PBEsol predicts that MgZnSeTe (space group R3m) has a K_0 of 49 GPa.
PBEsol gives ZnIn4As4Se (space group R3m) a K_0 of 56 GPa.
MACE-MPA-0 (machine-learned potential) predicts that orthorhombic In5N2PSb2 (space group #44) has a K_0 of 57 GPa.
SevenNet-0 (machine-learned potential) gives tetragonal KLaHf2O6 (space group #123) a K_0 of 168 GPa.